Pr₃SbSe₃ (R3c) by r2SCAN+rVV10 (remark: 4f moments left out) => magnetic moment 0.00 μ_B/atom
MgIr₂Sn₂ (P-3m1) by r²SCAN => magnetic moment 0.00 μ_B/atom
Cu₆AuGa₃Al₄O₁₄ (R3) by r²SCAN => magnetic moment 0.00 μ_B/atom
Sc₅O₃N₃ (Cmcm) by r²SCAN => magnetic moment 0.00 μ_B/atom